formula & space group & system & functional & remark & surface energy [J/m2] & expt. \\
\hline
(010) Mo₂W₂NbTa surface & Amm2 & 4.5 Å thick film & DFT (PBE) & doubtful: it includes the strain energy of another functional's geometry & 2.76 & - \\
(001) Ti₃CN₂ surface & I4/mmm & 12.7 Å thick film & DFT (PBEsol) & - & 1.34 & - \\
W (wolfram) & - & (110) face, 11.2 Å thick film & DFT (PBE) & doubtful: it includes the strain energy of another functional's geometry & 3.32 & W (Im-3m): mean surface energy 2.8 J/m² (crystal-vapor) \\
SnPtSe4 & Imma & (110) surface, 5.4 Å film & DFT (PBE) & - & 0.38 & - \\